First-principles data

When the gas-phase abstraction Pt(CH3)2(cod) + OH → Pt(CH2)(CH3)(cod) + H2O (cod: 1,5-cyclooctadiene) is calculated with ωB97X-D3(BJ), the Hirshfeld charge of Pt in the first product is 0.35 e, the O-H distance (new bond, second product) is 0.96 Å, the BO_Mayer(O–H) of the new bond in product 2 is 1.00 and the net charge on O in the second product from Hirshfeld population analysis is -0.33 e.
When the gas-phase abstraction Pt(CH3)2(cod) + Cl → Pt(cyclo[CH2CH2CHCHCH2CHCHCH])(CH3)2 + HCl (cod: 1,5-cyclooctadiene) is calculated with ωB97X-D3(BJ), the Hirshfeld charge of Pt in the first product is 0.35 e, the Cl-H distance (new bond, second product) is 1.28 Å, the BO_Mayer(Cl–H) of the new bond in product 2 is 0.99 and the net charge on Cl in the second product from Hirshfeld population analysis is -0.13 e.